When Sc4AgCu [P4/mmm] is calculated with GGA-PBEsol, the volume is 20.1 Å³ per atom.
When KVHFCl2 [Pmmm] is calculated with GGA-PBEsol, the volume is 18.7 Å³ per atom.
We ran rVV10 on Hf3ZrS2Se6 [Pm] and found that its volume is 25.2 Å³ per atom.
We ran PET-OMat-S (machine-learned potential) on YCu2As2 [P-3m1] and found that its volume is 18.8 Å³ per atom.
We ran MACE-MPA-0 (machine-learned potential) on Y3PtAu2In3 [P-62m] and found that its volume is 23.1 Å³ per atom.
When ScPtNiGa [P6_3mc] is calculated with GGA-PBEsol, the volume is 15.4 Å³ per atom.
We ran rVV10 on Ti4Co2Al5 [P2/m] and found that its volume is 15.5 Å³ per atom.
When Ir2Rh3NiPt [P-1] is calculated with GGA-PBEsol, the volume is 13.5 Å³ per atom.
We ran r²SCAN on HfZrCoSi2 [C2/m] and found that its volume is 15.6 Å³ per atom.
We ran r²SCAN on Hf3C2N [P-3m1] and found that its volume is 12.2 Å³ per atom.
We ran GGA-PBEsol on RhCo2NiAl4 [R-3m] and found that its volume is 11.9 Å³ per atom.
When BiIn3Sb2Te9 [Cm] is calculated with r2SCAN+D3(BJ), the volume is 32.5 Å³ per atom.
We ran SevenNet-0 (machine-learned potential) on Hf3MnPd2 [P4mm] and found that its volume is 18.2 Å³ per atom.
We ran GGA-PBEsol on IrCo4 [I4/mmm] and found that its volume is 11.2 Å³ per atom.
When PdZn3 [I4/mmm] is calculated with PET-OMat-S (machine-learned potential), the volume is 14.5 Å³ per atom.
When CrRu5Si4 [P4/mmm] is calculated with PET-OMat-S (machine-learned potential) (remark: not the ground state), the volume is 12.7 Å³ per atom.